Calculated properties

Formula & Method & Minimum interfacial distance [Å] & Interface dipole potential step ΔV [eV] \\
\hline
film of Pd(111) on SrMg$_2$Sb$_2$(0001) & r²SCAN+rVV10 & 2.58 & 2.00 \\